DFT results

compound, symmetry, method, result
AlB14C6MgN8Na, "P3, trigonal", DFT-r2SCAN, magnetic moment per atom 0.00 μB/atom
AlB4Mn, "Pbam, orthorhombic", DFT-r2SCAN, ρ_calc 4.12 g/cc; energy above the lowest-energy combination of other phases 135 meV/atom; cohesive energy (E_coh) 5.34 eV/atom; density of states at the Fermi energy 0.15 per eV per atom